Mo3IrCuAl3 in P3m1, no. 156, neutral Cu_Al center (next to 3 Al, 3 Cu, 1 Ir and 4 Mo), 32-atom host supercell by DFT-PBEsol -> average displacement of first-nearest-neighbor atoms away from the defect site -0.026 angstrom, maximum atomic displacement in the host lattice 0.100 angstrom
Zn4S2SeTe in R3m, no. 160, neutral v_Se center, 32-atom host supercell by DFT-PBE -> average displacement of first-nearest-neighbor atoms away from the defect site -0.092 angstrom, maximum atomic displacement in the host lattice 1.069 angstrom
Mg2Pb in P-3m1, neutral Mg-on-Pb antisite, 27-atom cell by DFT-r2SCAN -> average displacement of first-nearest-neighbor atoms away from the defect site -0.044 angstrom, maximum atomic displacement in the host lattice 0.079 angstrom
C15 NbCr2, neutral v_Nb center, 24-atom host supercell by DFT-PBE -> average displacement of first-nearest-neighbor atoms away from the defect site -0.038 angstrom, maximum atomic displacement in the host lattice 0.084 angstrom
Pt3PdGe2Si2 in Pm, neutral Ge vacancy (next to 1 Pd, 5 Pt and 2 Si), 32-atom cell by DFT-PBEsol -> average displacement of first-nearest-neighbor atoms away from the defect site -0.034 angstrom, maximum atomic displacement in the host lattice 0.123 angstrom
CoCdAs in P4/nmm, no. 129, neutral v_As center, 24-atom host supercell by DFT-PBEsol -> average displacement of first-nearest-neighbor atoms away from the defect site 0.236 angstrom, maximum atomic displacement in the host lattice 0.546 angstrom
InBAs2 in P3m1, no. 156, neutral v_As center (3-fold site), 36-atom host supercell by DFT-PBEsol -> average displacement of first-nearest-neighbor atoms away from the defect site 0.144 angstrom, maximum atomic displacement in the host lattice 2.752 angstrom
WMo3Se8 in Pmm2, no. 25, neutral v_Se center (site 1 of 4), 24-atom host supercell by rev-vdW-DF2 -> average displacement of first-nearest-neighbor atoms away from the defect site -0.046 angstrom, maximum atomic displacement in the host lattice 0.054 angstrom
InGaAlAs3 in Cm, neutral As vacancy (next to 2 Al and 2 In), 36-atom cell by DFT (LDA) -> average displacement of first-nearest-neighbor atoms away from the defect site -0.249 angstrom, maximum atomic displacement in the host lattice 0.545 angstrom
ZrTiN2 in P4/mmm, neutral Zr vacancy, 32-atom cell by DFT-PBEsol -> average displacement of first-nearest-neighbor atoms away from the defect site 0.004 angstrom, maximum atomic displacement in the host lattice 0.112 angstrom
In2GaAlAs4 in R3m, no. 160, neutral v_In center (site 2 of 2), 32-atom host supercell by DFT-r2SCAN -> average displacement of first-nearest-neighbor atoms away from the defect site -0.248 angstrom, maximum atomic displacement in the host lattice 0.322 angstrom
HfZrO4 in Cmmm, no. 65, neutral v_Hf center, 24-atom host supercell by DFT-PBE -> average displacement of first-nearest-neighbor atoms away from the defect site 0.225 angstrom, maximum atomic displacement in the host lattice 0.580 angstrom